Computed values

1. amorphous Al58P24Si18 oxide: r²SCAN (remark: a learned potential made the glass) total dielectric constant (electronic + ionic) 5.153
2. amorphous Si-Ba-Mg-O-N (cation ratio Si:Ba:Mg = 72:19:9, N/(N+O) = 0.59): r²SCAN (remark: a learned potential made the glass) total dielectric constant (electronic + ionic) 9.138
3. amorphous hafnium zirconium silicon oxide (Zr/(Hf+Zr+Si) = 0.35, Si/(Hf+Zr+Si) = 0.19): r²SCAN (remark: a learned potential made the glass) total dielectric constant (electronic + ionic) 16.039
4. amorphous Zn58Sn25In10Ge7 oxide: r²SCAN (remark: a learned potential made the glass) total dielectric constant (electronic + ionic) 14.541
5. amorphous SiBOx (Si:B = 65:35): r²SCAN (remark: a learned potential made the glass) total dielectric constant (electronic + ionic) 3.546
6. amorphous Ge–Se–S (9 at.% Ge, 75 at.% Se and 16 at.% S): r²SCAN (remark: a learned potential made the glass) total dielectric constant (electronic + ionic) 7.414
7. amorphous Ge–Se (18 at.% Ge and 82 at.% Se): r²SCAN (remark: a learned potential made the glass) total dielectric constant (electronic + ionic) 7.647
8. amorphous Si-Al-O-N (cation ratio Si:Al = 95:5, N/(N+O) = 0.85): r²SCAN (remark: a learned potential made the glass) total dielectric constant (electronic + ionic) 8.006